Computed values

Q: What does PBEsol give for InCuBr4 [I-4, #82]?
A: The lowest zone-center optical phonon frequency (negative if imaginary) is 37.69 cm^-1.

Task: estimate the HSE06 result for Nb9AsO25 [P4/n, #85] (ε_[110] = +1.5%, uniaxial).
Answer: theoretical smallest valence-to-conduction band gap at the same k-point 3.877 eV, reciprocal of the direction-averaged inverse hole effective mass 3.292 m0, strain-induced change in total energy 2.018 meV atom⁻¹ and axial stress under uniaxial loading (tensile positive) 3.180 GPa